* a-SiO$_{2}$ with an OH site density of 4.1 sites/nm², reaction O-H* + Hf(MeCp)2Me(OMe) → O-Hf(MeCp)2(OMe)* + CH4 (Hf(MeCp)2Me(OMe) = methoxo(methyl)bis(methylcyclopentadienyl)hafnium) at a full inhibitor layer of trimethoxy(propyl)silane (bound by Si(nPr)(OMe)3 + H* → SiC5H13O2* + CH4O; 2.8 per nm²), less one molecule per cell,, 1.45 nm² cell, gas at 10 Pa: transition-state theory on optB88-vdW//r2SCAN+rVV10 (remark: not checked against measurements; an unconfirmed saddle; one patch of a glass that a learned potential made; the slab has a lower form; with estimated vibrations) base-10 logarithm of the unimolecular rate constant from the adsorbed state in s⁻¹ at 250 °C 1.8